Simulation summary

Compound, Case, Method, Remark, Arrhenius activation energy of the reaction from the adsorbed state at 250 °C [eV], log10 of the prefactor of the reaction from the adsorbed state in s⁻¹ at 250 °C, log10 of the forward rate constant from the adsorbed state (s⁻¹) at 250 °C, Base-10 logarithm of the reverse rate coefficient in s⁻¹ at 250 °C, Arrhenius activation energy for desorption of the gaseous product at 250 °C [eV], "lg(A/s⁻¹), desorption of the gaseous product, T = 250 °C"
amorphous SiO2 surface with an OH density of 4.1 nm⁻², "reaction O-H* + TiCl4 → O-TiCl3* + HCl at a full inhibitor layer of acetic acid (bound by AcOH + OH* → C2H3O2* + H2O; 3.4 per nm²), less one molecule per cell,, supercell area 1.45 nm², p_gas = 10 Pa", transition-state theory on r2SCAN+rVV10, not checked against measurements; one patch of a glass that a learned potential made; the slab has a lower form; with estimated vibrations, 0.95, 13.1, 3.9, 6.9, 0.41, 15.2